Calculated properties

With DFT (r2SCAN), we obtain for TaWReS6 (Cm, #8) a conduction-band effective mass of 0.90 m_e.